Compound & Symmetry & Case & Theory & Result \\
\hline
Ga3PSe3 & No. 20 & - & r²SCAN & formation energy per atom -0.65 eV/atom \\
V2Ru & I4/mmm & - & r²SCAN & calculated bandgap energy 0.00 eV \\
AgUO6P & No. 129 & - & r²SCAN & density ρ 4.18 g/cm^3; energy above the convex hull of competing phases -21 meV per atom; cohesive energy Ec 5.62 eV/atom \\
cubic double perovskite BiNaRb2F6 & - & - & HSE & calculated bandgap energy 6.41 eV \\
CaGeO6H6 & No. 146 & - & r2SCAN+rVV10 & formation energy per atom -1.60 eV/atom \\
monoclinic GeAs & No. 12 & - & rev-vdW-DF2 & formation energy per atom -0.04 eV/atom \\
VLiCs2S4 & No. 70 & - & r2SCAN+rVV10 & density ρ 3.13 g/cm^3; energy above the convex hull of competing phases -32 meV per atom; cohesive energy Ec 3.97 eV/atom \\
Al3CoEuSi & No. 63 & - & r²SCAN & formation energy per atom -0.39 eV/atom \\
HgO & No. 91 & - & HSE & calculated direct gap Eg^dir 3.11 eV \\
V2P & P4/nmm & - & GGA-PBE & formation energy per atom -0.76 eV/atom \\
CuHfSi & No. 62 & - & GGA-PBE & density ρ 9.78 g/cm^3; energy above the convex hull of competing phases -41 meV per atom; cohesive energy Ec 5.44 eV/atom; N(EF) 0.44 per eV per atom \\
CuBaTe2 & No. 14 & - & r2SCAN+rVV10 & density ρ 6.45 g/cm^3; energy above the convex hull of competing phases 71 meV per atom; cohesive energy Ec 3.86 eV/atom; N(EF) 0.11 per eV per atom \\
CoFeSi & No. 164 & - & r²SCAN & V/N 10.7 A^3/atom \\
RuCoSr2O6 & No. 2 & - & r²SCAN & density ρ 6.00 g/cm^3; energy above the convex hull of competing phases 6 meV per atom; cohesive energy Ec 5.25 eV/atom \\
Hg2LiCsS3 & No. 160 & - & r2SCAN+rVV10 & magnetic moment 0.00 μB per atom \\
As2TeSe2 & No. 8 & - & r2SCAN+D4 & magnetic moment 0.00 μB per atom \\
Hf2Ni7Si5 & I4/mmm & - & r²SCAN & V/N 12.5 A^3/atom \\
La2ZnPtO6 & P21/c & gap: HSE06, wavelength: 589, thickness: 500 & r2SCAN with independent particles and HSE06's gap, at long wavelengths & static refractive index in the independent-particle approximation 2.29; static birefringence Δn (IPA) 0.025 \\
Pd4Ho3Ge4 & No. 71 & - & GGA-PBE & bulk modulus B0 114 GPa \\
AlNi3O3N & No. 221 & - & r²SCAN & V/N 8.8 A^3/atom \\
BiSbTe2Se & No. 160 & - & HSE & calculated bandgap energy 0.58 eV \\
Fe5Ti3O12 & P1 & - & r2SCAN+U & maximum local magnetic moment 3.92 μ_B; magnetic polarization J 0.67 T; energy of the lowest non-ferromagnetic order relative to the ferromagnetic state -68 meV per magnetic atom \\
Bi4Ca2O7I2 & No. 35 & - & HSE & calculated bandgap energy 1.99 eV \\
Cu2ScBaP2 & No. 164 & - & r²SCAN & calculated bandgap energy 0.00 eV \\
PdPtCuZn & I4/mmm & - & r2SCAN+rVV10 & V/N 13.4 A^3/atom \\
V2Cr3KS8 & No. 12 & - & HSE & electronic band gap at the HSE06 level 1.45 eV \\
HfThSr2O6 & No. 14 & - & r²SCAN & magnetic moment 0.00 μB per atom \\
EuBaSiO4 & No. 8 & - & GGA-PBE & magnetic moment 1.00 μB per atom \\
Al2Mg & No. 141 & - & r²SCAN & magnetic moment 0.00 μB per atom \\
KBiF6 & P-31c & - & r²SCAN & density ρ 3.94 g/cm^3; energy above the convex hull of competing phases 18 meV per atom; cohesive energy Ec 3.42 eV/atom \\
CaO2 & No. 205 & - & G0W0 with the Bethe-Salpeter equation (from r2SCAN) & energy of the lowest-lying direct excitonic state at the G₀W₀+BSE level 4.50 eV; calculated exciton binding energy included in the optical gap 2.64 eV \\
PCl3 & No. 62 & - & DD-r2SCANH & DD-r²SCANH Eg(min. direct) − Eg(fundamental) 0.00 eV \\